Computed values

Calculations on a Ga atom (bonded to 4 O; to 5 O without the defect; 3.90 Å from the defect) at an O vacancy with one H 2.1 Å away (charge -1; as H on metal; the missing O was bonded to 3 Ga; the metals nearest to the vacant site are Ga at 1.5 Å, Ga at 1.6 Å, Ga at 2.1 Å, Ga at 3.2 Å and Zn at 3.3 Å) in amorphous Ga-Zn oxide (Ga:Zn = 5:1) with r²SCAN (remark: not checked against measurements; a learned potential made the glass; metals trap two of the electrons; without the cell's charged background, about 0.2 eV higher per unit of positive charge; with the core hole its sign may differ) yield a Ga 1s BE shift (initial state only) vs. mean Ga BE of the defect-free film of 0.16 eV and a Ga 1s BE shift (initial state only, same atom, defective minus pristine) of 0.04 eV.

Calculations on a Ga atom (bonded to 4 O; 3.80 Å from the defect) at an O vacancy (charge +2; the missing O was bonded to 2 Ga and 1 Zn; nearest metals Ga at 2.3 Å, Ga at 2.5 Å, Ga at 2.6 Å, Zn at 3.1 Å and Ga at 3.4 Å) in amorphous oxide of Ga and Zn in the atomic ratio 2:1 with r²SCAN (remark: not checked against measurements; a learned potential made the glass; without the cell's charged background, about 0.2 eV higher per unit of positive charge; with the core hole its sign may differ) yield a Ga 1s BE shift (initial state only) vs. mean Ga BE of the defect-free film of -0.12 eV and a Ga 1s BE shift (initial state only, same atom, defective minus pristine) of 0.14 eV.

With r²SCAN, we obtain for a Ga atom (bonded to 4 O; 2.88 Å from the defect) at an O vacancy (charge +2; the missing O was bonded to 2 Ga and 1 Zn; nearest metals Ga at 2.2 Å, Zn at 2.5 Å, Ga at 2.9 Å, Ga at 3.0 Å and Ga at 3.2 Å) in non-crystalline In–Ga–Zn oxide with [In]:[Ga]:[Zn] = 1:4:1 (remark: not checked against measurements; a learned potential made the glass; includes a lasting rearrangement of the glass; without the cell's charged background, about 0.2 eV higher per unit of positive charge; with the core hole its sign may differ) a Ga 1s BE shift (initial state only) vs. mean Ga BE of the defect-free film of 0.21 eV and a Ga 1s BE shift (initial state only, same atom, defective minus pristine) of 0.21 eV.

With r²SCAN, we obtain for a Ga atom (bonded to 4 O; 3.73 Å from the defect) at an O vacancy holding two H (charge +2; as one H on metal and a hydroxyl; the missing O was bonded to 2 Ga and 1 Zn; nearest metals Ga at 1.8 Å, Zn at 2.2 Å, Ga at 2.9 Å, Zn at 3.1 Å and Ga at 3.2 Å) in amorphous oxide of Ga and Zn in the atomic ratio 1:1 (remark: not checked against measurements; a learned potential made the glass; without the cell's charged background, about 0.2 eV higher per unit of positive charge; with the core hole its sign may differ) a Ga 1s BE shift (initial state only) vs. mean Ga BE of the defect-free film of 0.12 eV and a Ga 1s BE shift (initial state only, same atom, defective minus pristine) of 0.07 eV.